When Cs<sub>3</sub>Cu<sub>2</sub>Br<sub>5</sub> in P2<sub>1</sub>/m, #11 is calculated with DFT-LDA, the calculated minimum direct band gap is 2.07 eV. When CaCoGe in Pnma is calculated with r²SCAN, the maximum magnetic moment on an individual atom is 1.67 μ_B, the magnetisation μ<sub>0M</sub> is 0.00 T, the abs((N_↑ − N_↓)/(N_↑ + N_↓)) at E<sub>F</sub> is 0.0 % and the ferromagnetic stabilization energy relative to the lowest competing magnetic order is -82.6 meV per magnetic atom. When ZrNbGe in I4/mmm, #139 is calculated with r²SCAN, the mass per unit volume is 7.63 g/cc, the decomposition energy (negative if stable) is -62 meV atom⁻¹, the cohesive energy is 6.11 eV per atom and the DOS at the Fermi level is 0.45 per eV per atom. When Li<sub>3</sub>Al<sub>3</sub>Sb<sub>2</sub>As<sub>2</sub> in F-43m, #216 is calculated with HSE, the calculated minimum direct band gap is 0.59 eV. We ran r2SCANh on LiSrNbS<sub>4</sub> in I-4, #82 and found that its volume is 24.9 A^3/atom. When CsLi2Sb in Pmmn is calculated with GGA-PBE, the volume is 32.3 A^3/atom. When Ni2MnSi in Fm-3m is calculated with r²SCAN, the maximum magnetic moment on an individual atom is 3.58 μ_B, the magnetisation μ<sub>0M</sub> is 1.10 T, the abs((N_↑ − N_↓)/(N_↑ + N_↓)) at E<sub>F</sub> is 23 % and the ferromagnetic stabilization energy relative to the lowest competing magnetic order is 71.7 meV per magnetic atom. We ran GGA-PBE on Ba<sub>2</sub>YBiO<sub>6</sub> in C2/m, #12 and found that its ΔE<sub>f</sub> is -2.42 eV per atom. When LiLa4RhSi4 in P21/m is calculated with GGA-PBE, the mass per unit volume is 5.55 g/cc, the decomposition energy (negative if stable) is 38 meV atom⁻¹, the cohesive energy is 4.97 eV per atom and the DOS at the Fermi level is 0.61 per eV per atom. When Hf<sub>3</sub>WN<sub>3</sub> in P4/nmm, #129 is calculated with r²SCAN, the magnetic moment per atom is 0.00 μ_B/atom. We ran r2SCAN+rVV10 with independent particles and HSE06's gap on MgIn<sub>2</sub>Te<sub>4</sub> in I-4, #82 (gap: HSE06, wavelength: 589, thickness: 500) and found that its polarization-dependent absorption edge shift is 0.05 eV, its linear absorption coefficient at a wavelength of 589 nm is 1.68 per μm, its photovoltaic efficiency limit for an absorber thickness of 500 nm is 20.8 % and its ε<sub>∞</sub> (IPA) is 7.64. When CN<sub>2</sub>S<sub>2</sub>Br<sub>2</sub> in P2<sub>1</sub>/m, #11 is calculated with r2SCAN+D4, the magnetic moment per atom is 0.00 μ_B/atom. We ran HSE on SrF<sub>4</sub> in P4/nmm, #129 and found that its calculated energy band gap is 4.59 eV. We ran r²SCAN on SrTa<sub>2</sub>NbO<sub>6</sub> in Immm, #71 and found that its volume is 12.5 A^3/atom. We ran r²SCAN on TbRh2Pd2Cd3 in Pn-3m (remark: 4f levels left out) and found that its calculated energy band gap is 0.00 eV. We ran GGA-PBE on Mg<sub>2</sub>Hf<sub>3</sub>Ta<sub>2</sub>O<sub>13</sub> in P1, #1 and found that its volume is 11.2 A^3/atom. We ran r2SCAN+rVV10 on Sc(SO4)Cl in C2/c and found that its ΔE<sub>f</sub> is -2.32 eV per atom. We ran r²SCAN on MnU2O2Se3 in I4/mmm and found that its magnetic moment per atom is 1.12 μ_B/atom. In the lab, PdHg (P4/mmm) shows a density of 15.03 g/cm³ (potarite). We ran r²SCAN on potarite (PdHg) and found that its mass per unit volume is 14.54 g/cc, its decomposition energy (negative if stable) is 8 meV atom⁻¹, its cohesive energy is 2.50 eV per atom and its DOS at the Fermi level is 0.29 per eV per atom. When NbI<sub>2</sub>Cl<sub>2</sub> in Immm, #71 is calculated with r2SCAN+rVV10, the volume is 30.4 A^3/atom. We ran r²SCAN on Zr3Zn in Pm-3m and found that its shear modulus is 49 GPa and its Young modulus is 126 GPa. When HgCdTe<sub>2</sub> in R32, #155 is calculated with r2SCAN+rVV10, the magnetic moment per atom is 0.00 μ_B/atom. We ran r2SCAN+U on KFe4Pa3O12 in Amm2 and found that its magnetic moment per atom is 0.00 μ_B/atom. We ran r²SCAN on CrTiS<sub>2</sub> in P6<sub>3</sub>/mmc, #194 and found that its compression modulus is 104 GPa.